Within r2SCAN, W2Si3C5 (Imm2) (uniaxial strain ε = +1.5% along [010]) is found to have a mean density of states in a window of roughly ±0.2 eV centred on EF of 0.359 states/eV per atom, an E(ε) − E(0) of 2.263 meV/atom and a σ (uniaxial, tension positive) of 4.116 GPa.